First-principles data

Compound & Symmetry & Case & Method & Remark & Resonant phonon-scattering frequency [THz] \\
\hline
wurtzite BeO & P63mc & S on O's site, neutral & HSE06 (partly with r2SCAN force constants) + T-matrix & not checked against measurements & 8.2 \\
4H-SiC & - & gallium atom occupying a carbon lattice site ($\mathrm{Ga_{C}}$), 4H structure, defect on C_h with net charge +1 and 2 unpaired electrons & HSE06 (partly with r2SCAN force constants) + T-matrix & not checked against measurements; the defect's scattering is probably a little low; a weak resonance can come from the cell's size; leaves out scattering by the defect's spin or reorientation; from a small supercell, whose images affect the defect strongly & 4.1 \\
wurtzite AlN & P63mc & Pd on Al's site, neutral, 3 unpaired electrons & PBEsol (partly with r2SCAN force constants) + T-matrix & not checked against measurements; leaves out scattering by the defect's spin or reorientation & 3.0 \\
diamond cubic Si & Fd-3m & Ta on Si's site, charge -1, 2 unpaired electrons & PBEsol (partly with r2SCAN force constants) + T-matrix & not checked against measurements; leaves out scattering by the defect's spin or reorientation; from a small supercell, whose images affect the defect strongly & 1.7 \\
cubic BN & - & sodium atom occupying a boron lattice site ($\mathrm{Na_{B}}$), net charge: +1, number of unpaired electrons: 3 & PBEsol (partly with r2SCAN force constants) + T-matrix & not checked against measurements; the defect's scattering is probably a little low; a weak resonance can come from the cell's size; leaves out scattering by the defect's spin or reorientation; from a small supercell, whose images affect the defect strongly & 4.8 \\
C & Fd-3m & interstitial B, charge -1 & PBEsol (partly with r2SCAN force constants) + T-matrix & not checked against measurements; from a small supercell, whose images affect the defect strongly & 11 \\
zinc-blende InP & F-43m & antimony atom occupying a phosphorus lattice site ($\mathrm{Sb_{P}}$), neutral charge state & r2SCAN + T-matrix & not checked against measurements & 1.5 \\
rhombohedral ZnInGaO$_{4}$ & R3m & gold atom occupying a gallium lattice site ($\mathrm{Au_{Ga}}$), ordered approximant, zero net defect charge & HSE06 (partly with r2SCAN force constants) + T-matrix & not checked against measurements; the real, disordered material conducts heat much less well & 1.7 \\
wurtzite GaN & P63mc & As on N's site, neutral & HSE06 (partly with r2SCAN force constants) + T-matrix & not checked against measurements & 3.4 \\
zinc-blende GeSi & - & indium atom occupying a silicon lattice site ($\mathrm{In_{Si}}$), ordered approximant, net defect charge -1 e & HSE06 (partly with r2SCAN force constants) + T-matrix & not checked against measurements; the real, disordered material conducts heat much less well & 2.0 \\
diamond-cubic Ge & Fd-3m & P on Ge's site, charge +1 & HSE06 (partly with r2SCAN force constants) + T-matrix & not checked against measurements & 3.7 \\
cubic BAs & F-43m & nitrogen interstitial ($\mathrm{N_{i}}$), net charge +1 e & PBEsol (partly with r2SCAN force constants) + T-matrix & not checked against measurements; from a small supercell, whose images affect the defect strongly; rough, as an atom is too loosely held to be harmonic; rough, as its distortion may be an artifact of one k-point & 3.0 \\